Crystal	System	Functional	Remark	Result
an isolated pair of neutral Cu and Ba atoms	lowest electronic state found, spin-unrestricted	scalar-relativistic CCSD(T)	unlike r2SCAN's	twice the total spin projection (2S_z) at 0.45 Å 5; twice the total spin projection (2S_z) at 0.7 Å 1
single gas-phase pair of neutral Cd and La atoms	for the lowest-energy unrestricted determinant found	scalar-relativistic PBE0	unlike r2SCAN's	twice the total spin projection (2S_z) at 0.6 Å 3; twice the total spin projection (2S_z) at 1 Å 3
an isolated pair of neutral Mo and In atoms	lowest electronic state found, spin-unrestricted	scalar-relativistic r2SCAN	spin-contaminated, so the true ground state's may differ	twice the total spin projection (2S_z) at 2.2 Å 5; twice the total spin projection (2S_z) at 2.4 Å 5
single gas-phase pair of neutral Sr and Sb atoms	for the lowest-energy unrestricted determinant found	scalar-relativistic PBE0	unlike r2SCAN's	twice the total spin projection (2S_z) at 0.3 Å 3
single gas-phase pair of neutral Cl and Hf atoms	for the lowest-energy unrestricted determinant found	scalar-relativistic r2SCAN	-	twice the total spin projection (2S_z) at 0.3 Å 1; twice the total spin projection (2S_z) at 0.35 Å 1; twice the total spin projection (2S_z) at 0.4 Å 1; twice the total spin projection (2S_z) at 0.45 Å 1; twice the total spin projection (2S_z) at 0.5 Å 1; twice the total spin projection (2S_z) at 0.6 Å 1
an isolated pair of neutral B and Pb atoms	lowest electronic state found, spin-unrestricted	scalar-relativistic r2SCAN	-	twice the total spin projection (2S_z) at 0.5 Å 1; twice the total spin projection (2S_z) at 0.6 Å 1; twice the total spin projection (2S_z) at 0.7 Å 1; twice the total spin projection (2S_z) at 0.8 Å 1; twice the total spin projection (2S_z) at 0.9 Å 1; twice the total spin projection (2S_z) at 1 Å 1
an isolated pair of neutral Ti and Bi atoms	lowest electronic state found, spin-unrestricted	scalar-relativistic MP2	unlike r2SCAN's	twice the total spin projection (2S_z) at 1.8 Å 1; twice the total spin projection (2S_z) at 2 Å 1
an isolated pair of neutral Nb and I atoms	lowest electronic state found, spin-unrestricted	scalar-relativistic PBE0	unlike r2SCAN's	twice the total spin projection (2S_z) at 0.6 Å 2; twice the total spin projection (2S_z) at 1.5 Å 2; twice the total spin projection (2S_z) at 1.6 Å 2; twice the total spin projection (2S_z) at 1.8 Å 2
single gas-phase pair of neutral C and Ru atoms	for the lowest-energy unrestricted determinant found	scalar-relativistic r2SCAN	-	twice the total spin projection (2S_z) at 0.45 Å 0.00; twice the total spin projection (2S_z) at 0.5 Å 0.00; twice the total spin projection (2S_z) at 0.6 Å 0.00; twice the total spin projection (2S_z) at 0.7 Å 2; twice the total spin projection (2S_z) at 0.8 Å 0.00; twice the total spin projection (2S_z) at 0.9 Å 0.00
single gas-phase pair of neutral Co and Te atoms	for the lowest-energy unrestricted determinant found	scalar-relativistic CCSD(T)	unlike r2SCAN's	twice the total spin projection (2S_z) at 1.2 Å 1; twice the total spin projection (2S_z) at 1.4 Å 1
single gas-phase pair of neutral Cr and Cu atoms	for the lowest-energy unrestricted determinant found	scalar-relativistic r2SCAN	-	twice the total spin projection (2S_z) at 2 Å 5; twice the total spin projection (2S_z) at 2.2 Å 5
an isolated pair of neutral Al and Cu atoms	lowest electronic state found, spin-unrestricted	scalar-relativistic r2SCAN	-	twice the total spin projection (2S_z) at 1.2 Å 2; twice the total spin projection (2S_z) at 1.3 Å 2; twice the total spin projection (2S_z) at 1.4 Å 2; twice the total spin projection (2S_z) at 1.5 Å 0.00; twice the total spin projection (2S_z) at 1.6 Å 0.00; twice the total spin projection (2S_z) at 1.8 Å 0.00
single gas-phase pair of neutral H and Zr atoms	for the lowest-energy unrestricted determinant found	scalar-relativistic r2SCAN	spin-contaminated, so the true ground state's may differ	twice the total spin projection (2S_z) at 0.8 Å 1; twice the total spin projection (2S_z) at 0.9 Å 1; twice the total spin projection (2S_z) at 1 Å 1; twice the total spin projection (2S_z) at 1.1 Å 1
single gas-phase pair of neutral Na and Re atoms	for the lowest-energy unrestricted determinant found	scalar-relativistic MP2	unlike r2SCAN's	twice the total spin projection (2S_z) at 2.6 Å 6
an isolated pair of neutral Mn and Cs atoms	lowest electronic state found, spin-unrestricted	scalar-relativistic LDA	unlike r2SCAN's	twice the total spin projection (2S_z) at 1.5 Å 2; twice the total spin projection (2S_z) at 1.6 Å 2
single gas-phase pair of neutral V and Hf atoms	for the lowest-energy unrestricted determinant found	scalar-relativistic Hartree-Fock	unlike r2SCAN's	twice the total spin projection (2S_z) at 1.3 Å 3; twice the total spin projection (2S_z) at 1.4 Å 3; twice the total spin projection (2S_z) at 1.5 Å 3
single gas-phase pair of neutral Ar and Ti atoms	for the lowest-energy unrestricted determinant found	scalar-relativistic Hartree-Fock	unlike r2SCAN's	twice the total spin projection (2S_z) at 0.25 Å 2; twice the total spin projection (2S_z) at 0.3 Å 2; twice the total spin projection (2S_z) at 0.35 Å 2; twice the total spin projection (2S_z) at 1 Å 6; twice the total spin projection (2S_z) at 1.8 Å 2; twice the total spin projection (2S_z) at 2 Å 2
an isolated pair of neutral Xe and Hf atoms	lowest electronic state found, spin-unrestricted	scalar-relativistic PBE0	unlike r2SCAN's	twice the total spin projection (2S_z) at 0.45 Å 2; twice the total spin projection (2S_z) at 1.5 Å 2; twice the total spin projection (2S_z) at 1.6 Å 2
single gas-phase pair of neutral B and Si atoms	for the lowest-energy unrestricted determinant found	scalar-relativistic Hartree-Fock	unlike r2SCAN's	twice the total spin projection (2S_z) at 1.4 Å 3
single gas-phase pair of neutral Nb and Ag atoms	for the lowest-energy unrestricted determinant found	scalar-relativistic LDA	unlike r2SCAN's	twice the total spin projection (2S_z) at 0.35 Å 2; twice the total spin projection (2S_z) at 0.5 Å 4
an isolated pair of neutral Cr and Kr atoms	lowest electronic state found, spin-unrestricted	scalar-relativistic r2SCAN	-	twice the total spin projection (2S_z) at 1.3 Å 4; twice the total spin projection (2S_z) at 1.4 Å 4; twice the total spin projection (2S_z) at 1.5 Å 4; twice the total spin projection (2S_z) at 1.6 Å 4; twice the total spin projection (2S_z) at 1.8 Å 6; twice the total spin projection (2S_z) at 2 Å 6
single gas-phase pair of neutral Mn and Ba atoms	for the lowest-energy unrestricted determinant found	scalar-relativistic Hartree-Fock	unlike r2SCAN's	twice the total spin projection (2S_z) at 1.4 Å 3; twice the total spin projection (2S_z) at 1.5 Å 3; twice the total spin projection (2S_z) at 1.6 Å 3; twice the total spin projection (2S_z) at 2.4 Å 7; twice the total spin projection (2S_z) at 2.6 Å 7
single gas-phase pair of neutral Ar and Ba atoms	for the lowest-energy unrestricted determinant found	scalar-relativistic r2SCAN	spin-contaminated, so the true ground state's may differ	twice the total spin projection (2S_z) at 0.3 Å 2; twice the total spin projection (2S_z) at 0.4 Å 0.00; twice the total spin projection (2S_z) at 1.3 Å 0.00
single gas-phase pair of neutral Be and Cr atoms	for the lowest-energy unrestricted determinant found	scalar-relativistic MP2	unlike r2SCAN's	twice the total spin projection (2S_z) at 0.45 Å 2; twice the total spin projection (2S_z) at 0.5 Å 2; twice the total spin projection (2S_z) at 0.6 Å 2; twice the total spin projection (2S_z) at 0.7 Å 2; twice the total spin projection (2S_z) at 0.8 Å 2; twice the total spin projection (2S_z) at 0.9 Å 2
single gas-phase pair of neutral H and Cd atoms	for the lowest-energy unrestricted determinant found	scalar-relativistic r2SCAN	-	twice the total spin projection (2S_z) at 0.6 Å 1; twice the total spin projection (2S_z) at 0.7 Å 1; twice the total spin projection (2S_z) at 0.8 Å 1; twice the total spin projection (2S_z) at 0.9 Å 1; twice the total spin projection (2S_z) at 1 Å 1; twice the total spin projection (2S_z) at 1.1 Å 1
single gas-phase pair of neutral Ag and Te atoms	for the lowest-energy unrestricted determinant found	scalar-relativistic LDA	unlike r2SCAN's	twice the total spin projection (2S_z) at 0.35 Å 1
single gas-phase pair of neutral Tc and In atoms	for the lowest-energy unrestricted determinant found	scalar-relativistic r2SCAN	spin-contaminated, so the true ground state's may differ	twice the total spin projection (2S_z) at 2.2 Å 4; twice the total spin projection (2S_z) at 2.4 Å 4
an isolated pair of neutral P and In atoms	lowest electronic state found, spin-unrestricted	scalar-relativistic CCSD(T)	unlike r2SCAN's	twice the total spin projection (2S_z) at 2 Å 0.00
single gas-phase pair of neutral Nb and Ir atoms	for the lowest-energy unrestricted determinant found	scalar-relativistic MP2	unlike r2SCAN's	twice the total spin projection (2S_z) at 0.6 Å 2; twice the total spin projection (2S_z) at 1.2 Å 2
single gas-phase pair of neutral Sb and Re atoms	for the lowest-energy unrestricted determinant found	scalar-relativistic PBE0	unlike r2SCAN's	twice the total spin projection (2S_z) at 0.45 Å 2; twice the total spin projection (2S_z) at 1.8 Å 2; twice the total spin projection (2S_z) at 2.4 Å 2
single gas-phase pair of neutral Ge and In atoms	for the lowest-energy unrestricted determinant found	scalar-relativistic PBE0	unlike r2SCAN's	twice the total spin projection (2S_z) at 0.35 Å 3
single gas-phase pair of neutral H and Ti atoms	for the lowest-energy unrestricted determinant found	scalar-relativistic CCSD(T)	unlike r2SCAN's	twice the total spin projection (2S_z) at 1.2 Å 1